Simulation summary

r²SCAN-L run on TaCrAlC [P63mc] (remark: doubtful: it includes the strain energy of another functional's geometry) finished: formation energy from the elements = -0.30 eV atom⁻¹
HSE12s run on Y₃Au₄Ga₂(010) surface [C2/m, monoclinic], 9.0 Å thick finished: mean density of states in a window of roughly ±0.2 eV centred on EF = 0.537 states/eV per atom
r²SCAN+SOC run on Pt₂CuAl [Pmmm, orthorhombic] finished: mean density of states in a window of roughly ±0.4 eV centred on EF = 0.245 states/eV per atom
mBEEF run on ordered PbSe₀.₄Te₀.₆(100) surface [I4/mmm, tetragonal], 8.9 Å thick (remark: doubtful: it includes the strain energy of another functional's geometry) finished: surface formation energy = 0.18 J/m²
r²SCAN+rVV10 run on RbKMnF6 [F-43m], (110) surface, 8.8 Å film (remark: doubtful: it includes the strain energy of another functional's geometry) finished: surface formation energy = 0.25 J/m²
PBEsol run on Sr₃Ca₄Zn [P4/mmm, tetragonal] finished: second-order elastic constant C33 = 24.40 GPa, second-order elastic constant C44 = 12.22 GPa, Poisson's ratio from the Hill-averaged bulk and shear moduli = 0.275, longitudinal sound speed in the polycrystalline material = 3.434 km/s, transverse acoustic velocity vT in polycrystalline form = 1.914 km/s, θD from the mean sound velocity = 185.8 K
PET-OMat-S (machine-learned potential) run on CrNi₂ [I4/mmm, tetragonal], neutral V_{Cr}, nickel-rich, 27 atoms/cell finished: ΔEf = 1.86 eV
BLYP run on TiCoAl [I4mm, tetragonal] finished: mean density of states in a window of roughly ±0.4 eV centred on EF = 0.949 states/eV per atom
PBEsol run on BaBiCuS₃ [Cmcm, orthorhombic] finished: threshold energy for strong absorption (10 per micrometer) = 1.977 eV, 589 nm reflectivity = 35.01 %, real refractive index (589 nm) = 3.814, extinction coefficient at 589 nm = 0.546, real refractive index (193 nm) = 1.393, extinction coefficient at 193 nm = 1.947
HSEsol run on La2AgBi [P4/mmm] finished: mean density of states in a window of roughly ±0.4 eV centred on EF = 0.709 states/eV per atom
r²SCAN+D3(BJ) run on tellurium disulfide [C2, monoclinic] (remark: doubtful: it relaxed to a cell whose proportions differ from the given one's by over 8%) finished: hole conductivity effective mass (directional harmonic mean) = 0.463 m₀
HSE06 run on ZrCu₄Al [F4̄3m, cubic] finished: formation energy from the elements = -0.17 eV atom⁻¹
PBEsol run on CeRuSn [C2/m], (001) surface, 4.8 Å film finished: surface formation energy = 1.30 J/m²
HSE06 run on Ti₄Ru₅Sn(110) surface [P4/mmm, tetragonal], 6.5 Å thick (remark: doubtful: it includes the strain energy of another functional's geometry) finished: surface formation energy = 2.58 J/m²
HSE06 run on Au2FeCoF12 [P-1] finished: calculated bandgap = 2.54 eV
LDA run on KH₃Cu₂P₂O₈F₂ [C2/m, monoclinic] finished: maximum atom-resolved spin moment = 0.007 μ_B
PBEsol run on Rh₂InP [Pmmn, orthorhombic], neutral Rh_{In}, relative to the pure elements, supercell of 32 atoms finished: ΔEf = 2.39 eV
LDA run on ordered ZrIn₀.₅Al₀.₅(110) surface [P4/mmm, tetragonal], 8.6 Å thick (remark: doubtful: it includes the strain energy of another functional's geometry) finished: surface formation energy = 1.64 J/m²
PBEsol run on La₂RuZn₄(100) surface [P4/nmm, tetragonal], 10.6 Å thick finished: E_vac − EF = 3.84 eV
WC run on tetragonal zircon bismuth orthovanadate [I4₁/amd, tetragonal], Re_{V}, 1-in-6 replacement finished: total spin magnetic moment of the cell = 2 μ_B, maximum atom-resolved spin moment = 1.135 μ_B
PBEsol run on Rb₄Hg₂O [C2/m, monoclinic] finished: cell volume per atom = 37.6 Å³/atom
HSE06 run on Zr₄TaN₄ [I4/m, tetragonal], neutral Ta_{Zr}, 36-atom supercell finished: mean density of states in a window of roughly ±0.4 eV centred on EF = 0.242 states/eV per atom
r2SCAN run on LaPd₂GaGe [P4/nmm, tetragonal], neutral V_{Pd} (5-fold site), relative to the pure elements, supercell of 30 atoms finished: ΔEf = 1.95 eV
r2SCAN run on Cd₄ZnSeTe₄ [I4̄m2, tetragonal], Ga_{Cd} (next to 4 Te), 1-in-20 replacement finished: cell length a = 4.505 angstrom, c-axis lattice parameter = 32.04 angstrom, doped-site bond distance d_avg, averaged over the 4 nearest neighbours = 2.740 angstrom, volume change per atom = 0.008 %